DFT results

[r²SCAN] RhRu2HfB (space group P4/mmm): unscreened plasma energy of free electrons = 3.99 eV, least unscreened plasma energy over polarisations = 3.33 eV, lowest plasmon = 13.47 eV, sunlight absorbed by an opaque piece = 51 %, daylight through a 10 nm film = 24 %, width of hyperbolic range = 0.00 eV
[r²SCAN] Pd5Mg4Ca (space group P4/mmm): unscreened plasma energy of free electrons = 5.92 eV, least unscreened plasma energy over polarisations = 5.02 eV, plasmonic quality −ε1/ε2 at 633 nm = 1.1, sunlight absorbed by an opaque piece = 26 %, daylight through a 10 nm film = 40 %, width of hyperbolic range = 0.00 eV
[r²SCAN] Hf4Zn3Ga (space group Pmmm): unscreened plasma energy of free electrons = 3.35 eV, least unscreened plasma energy over polarisations = 2.91 eV, lowest plasmon = 16.19 eV, sunlight absorbed by an opaque piece = 43 %, daylight through a 10 nm film = 25 %, width of hyperbolic range = 0.00 eV
[r²SCAN] Ni4YCa (space group F-43m): unscreened plasma energy of free electrons = 3.52 eV, lowest plasmon = 9.53 eV, plasmonic quality −ε1/ε2 at 633 nm = 0.41, sunlight absorbed by an opaque piece = 38 %, daylight through a 10 nm film = 29 %, mean interband ε2 from 800 to 2500 nm = 47
[r²SCAN] RhPt2 (space group P-3m1): unscreened plasma energy of free electrons = 6.74 eV, least unscreened plasma energy over polarisations = 5.34 eV, plasmonic quality −ε1/ε2 at 633 nm = 1.1, sunlight absorbed by an opaque piece = 19 %, daylight through a 10 nm film = 16 %, width of hyperbolic range = 0.00 eV
[r²SCAN] AuPd4Mg2Te (space group R-3m): unscreened plasma energy of free electrons = 4.56 eV, least unscreened plasma energy over polarisations = 3.77 eV, lowest plasmon = 13.75 eV, plasmonic quality −ε1/ε2 at 633 nm = 0.09, sunlight absorbed by an opaque piece = 42 %, daylight through a 10 nm film = 33 %
[r²SCAN] Zr4Ru5Al (space group P4/mmm): unscreened plasma energy of free electrons = 4.37 eV, least unscreened plasma energy over polarisations = 3.28 eV, lowest plasmon = 13.59 eV, sunlight absorbed by an opaque piece = 46 %, daylight through a 10 nm film = 21 %, width of hyperbolic range = 0.00 eV
[r²SCAN] La2Pt6SnB (space group R-3m): unscreened plasma energy of free electrons = 3.23 eV, least unscreened plasma energy over polarisations = 3.04 eV, lowest plasmon = 11.48 eV, plasmonic quality −ε1/ε2 at 633 nm = 0.04, sunlight absorbed by an opaque piece = 44 %, daylight through a 10 nm film = 25 %
[r²SCAN] NiZr3O (space group Cmcm): unscreened plasma energy of free electrons = 3.29 eV, least unscreened plasma energy over polarisations = 2.92 eV, lowest plasmon = 15.37 eV, plasmonic quality −ε1/ε2 at 633 nm = 0.08, sunlight absorbed by an opaque piece = 44 %, daylight through a 10 nm film = 25 %
[r²SCAN] WMo3 (space group Pm-3n): unscreened plasma energy of free electrons = 4.71 eV, lowest plasmon = 10.97 eV, plasmonic quality −ε1/ε2 at 633 nm = 0.27, sunlight absorbed by an opaque piece = 31 %, daylight through a 10 nm film = 13 %, mean interband ε2 from 800 to 2500 nm = 76
[r²SCAN] Ag5Mg7Ba (space group Imm2): unscreened plasma energy of free electrons = 4.47 eV, lowest plasmon = 9.15 eV, plasmonic quality −ε1/ε2 at 633 nm = 2.2, sunlight absorbed by an opaque piece = 19 %, daylight through a 10 nm film = 41 %, width of hyperbolic range = 0.00 eV
[r²SCAN] ScTiCu4ZnGa (space group P4/mmm): unscreened plasma energy of free electrons = 4.17 eV, lowest plasmon = 14.48 eV, plasmonic quality −ε1/ε2 at 633 nm = 0.01, sunlight absorbed by an opaque piece = 48 %, daylight through a 10 nm film = 38 %, width of hyperbolic range = 0.00 eV